Simulation summary

| crystal | space group | case | functional | result |
|---|---|---|---|---|
| TiSi2 | Cmcm | N migration by the interstitial mechanism, at the highest saddle for diffusion within the (010) plane, N next to 3 Si and 1 Ti | r2SCAN | shortest N-Si distance 1.71 Å; shortest N-Ti distance 2.01 Å; distance of N from the nearest ideal Si site 1.40 Å; length of N's hop 1.49 Å |
| NiSi | #62 | As-N pair (As on Si's site and N off-centre on a vacant Ni site), MnP-type, supercell with 96 lattice sites, 3.14 Å apart after relaxation, sites 2.39 Å apart in the perfect lattice, no host neighbours in common, N next to 3 Si and 1 Ni atoms | r2SCAN | shortest N-Si distance 1.80 Å; displacement of N off the lattice site 1.02 Å |